DFT results

bare Ru(0001) versus methylated amorphous SiO2 (a model of SiOCH), with 2.8 Si-CH3 and 1.4 OH per nm², initial uptake of bis(ethylcyclopentadienyl)ruthenium after the inhibitor iodoethane (100 Pa; a full layer wherever it stays), precursor at 10 Pa / transition-state theory on optB88-vdW//r2SCAN+rVV10 (no better than guessing on published processes) (remark: r2SCAN+rVV10 missed its lab check on sticking probabilities; first steps on ideal surfaces, not a film's selectivity; one patch of a glass that a learned potential made; the slab may have a lower form; this approach missed its lab check on selectivity; uptake on Ru(0001) is rough; uptake on SiOCH may be too high) / lg of the substrate-to-substrate uptake rate ratio, Ru(0001) divided by SiOCH, T = 250 °C: 7.0 / lg of the substrate-to-substrate uptake rate ratio, Ru(0001) divided by SiOCH, T = 350 °C: 5.1